Calculated properties

Within DFT-r2SCAN, Y3AuZn2 (space group P-3m1) is found to have a formation energy from the elements of -0.58 eV per atom.
Experimentally, BeO (bromellite, P63mc) has a band gap of 10.2 eV. Within DD-PBE0, BeO (space group P42/mnm) is found to have a calculated minimum direct band gap of 10.70 eV.
PbSi3 (space group C2/m, No. 12) was studied in PET-OMat-S (machine-learned potential) (remark: without LO-TO splitting), where its highest Γ-point phonon frequency equals 481 cm-1.
Within DFT-r2SCAN, TaNbMoP3 (space group R3) is found to have a cell volume per atom of 15.4 Å³/atom.
NTaZr (space group P4/nmm, No. 129) was studied in DFT-r2SCAN, where its cell volume per atom equals 14.5 Å³/atom.
Within DFT-r2SCAN, MoNiRu2 (space group P-6m2, No. 187) (at 6 GPa) is found to have an in-plane ρ0 × λ (⊥ c) of 5.361 10⁻¹⁶ Ω m² and a bulk resistivity × MFP, c direction of 6.444 10⁻¹⁶ Ω m².
As4BeCdGe2 (space group I-4, No. 82) was studied in DFT-r2SCAN, where its formation energy from the elements equals -0.16 eV per atom.
Within vdW-DF3-opt2, Bi2In4PSb (space group I-4, No. 82) is found to have a cell volume per atom of 34.2 Å³/atom.
Within MACE-MPA-0 (machine-learned potential), InNiRhZr (space group F-43m, No. 216) (remark: without LO-TO splitting) is found to have a highest Γ-point phonon frequency of 168 cm-1.
AuIS2 (space group C2221, No. 20) was studied in PET-OMat-S+D3(BJ) (machine-learned potential) (remark: without LO-TO splitting), where its highest Γ-point phonon frequency equals 610 cm-1.
Ba3CaSe4 (space group P4/mmm, No. 123) was studied in r²SCAN+D3(BJ) (remark: doubtful: it includes the strain energy of another functional's geometry), where its formation energy from the elements equals -2.33 eV per atom.
Al3LuPt2 (space group P6/mmm, No. 191) was studied in DFT (LDA), where its average DOS within approximately ±0.2 eV of the Fermi level equals 0.391 states/eV per atom.
AgBaTe3Y (space group Cmcm, No. 63) was studied in DFT-PBEsol, where its formation energy from the elements equals -1.28 eV per atom.
Within DFT-PBEsol, AuMg4 (space group I4/mmm) is found to have a formation energy from the elements of -0.24 eV per atom.
HfIn4Ta (space group P4/mmm, No. 123) was studied in DFT (LDA) (remark: doubtful: it includes the strain energy of another functional's geometry), where its E_mix (ref. HfIn2 and TaIn2, both P4/mmm) equals -7.644 meV atom⁻¹.
Within DFT-HSE06, Cr6N (space group P-31m) (on the lattice of Cr6O) is found to have an average DOS within approximately ±0.2 eV of the Fermi level of 0.480 states/eV per atom.
BaCa3Ge8 (space group R32) (-3% uniaxial strain along [0001]) was studied in DFT-r2SCAN (remark: without LO-TO splitting), where its highest Γ-point phonon frequency equals 251 cm-1.
Within PET-MAD-S 1.6 (machine-learned potential), HgSTe4Zn4 (space group R3m, No. 160) (+0.5% uniaxial strain along [1-100]) is found to have a lowest Γ-point phonon frequency excluding acoustic modes (imaginary reported as negative) of 21.87 cm-1.
CoZr2 (space group I4/mmm, No. 139) (on the lattice of Ti2Co) was studied in DFT-PBEsol, where its lowest Γ-point phonon frequency excluding acoustic modes (imaginary reported as negative) equals 189.4 cm-1.
Hf3C (space group Immm) (on the lattice of Ti3C) was studied in MACE-MPA-0 (machine-learned potential) (remark: without LO-TO splitting), where its highest Γ-point phonon frequency equals 700 cm-1.
IrNiO6Sr2 (space group I4/m, No. 87) was studied in optB86b-vdW, where its calculated Eg equals 0.00 eV.
FeSbV (space group F-43m, No. 216) (+1% uniaxial strain along [001]) was studied in DFT-PBEsol, where its cell volume per atom equals 15.7 Å³/atom.
Ca3F8Pb (space group Pm-3m, No. 221) (+1.6% biaxial strain in the (001) plane, other dimensions held) was studied in DFT-PBEsol, where its lowest Γ-point phonon frequency excluding acoustic modes (imaginary reported as negative) equals 73.00 cm-1, its mean clamped-ion dielectric constant equals 2.585, its zero-frequency electronic refractive index (directional average) equals 1.608 and its birefringence (ne − no) equals -0.006.
pyrite-type N2Si (+1.5% uniaxial strain along [110], other dimensions held) was studied in DFT-HSE06, where its calculated minimum direct band gap equals 7.134 eV.
Within vdW-DF-cx, AgHf (space group Pmma, No. 51) is found to have an average DOS within approximately ±0.2 eV of the Fermi level of 0.965 states/eV per atom and an average Fermi velocity of 3.481 10⁵ m/s.
AlAsIn4N2Sb2 (space group Cm, No. 8) was studied in DFT-PBEsol (remark: doubtful: the cell and its end members may not have kept one structure), where its E_mix (ref. In4AlAs3Sb2 and In4AlN3Sb2, both Cm) equals 65.94 meV atom⁻¹.
Within DFT-r2SCAN, LiNaRaSe4Sn (space group I-4, No. 82) is found to have a lattice parameter a of 7.393 Å, a c-axis length of 8.641 Å, a calculated density of 4.856 g cm⁻³, an average nearest-neighbor distance of 2.709 Å, a distance from tin to the closest atom in its first coordination shell of 2.536 Å and a longest Sn bond length in the first coordination shell of 2.536 Å.
EuIr3B2 (space group P6/mmm) was studied in DFT-PBEsol, where its average DOS within approximately ±0.2 eV of the Fermi level equals 1.098 states/eV per atom, its degree of spin polarisation around EF equals 79.35 %, its Hill shear modulus equals 137.2 GPa, its modulus of elasticity (Hill average) equals 348.1 GPa, its elastic stiffness constant C11 equals 426.4 GPa and its elastic stiffness constant C12 equals 152.4 GPa.
When unstrained Au (Fm-3m) is measured, the band gap is 0 eV (a metal, no gap). Au (-0.75% uniaxial strain along [111]) was studied in DFT-PBEsol, where its calculated Eg equals 0.00 eV.
As2S3 (space group Pnma, No. 62) was studied in HSE06+D3(BJ) (remark: without LO-TO splitting), where its highest Γ-point phonon frequency equals 418 cm-1.
Within DFT-r2SCAN, BeCd3S3Te (space group P3m1, No. 156) is found to have a lowest Γ-point phonon frequency excluding acoustic modes (imaginary reported as negative) of 19.36 cm-1.
S2Te4Ti3 (space group P3m1, No. 156) was studied in rVV10, where its B0 equals 34 GPa.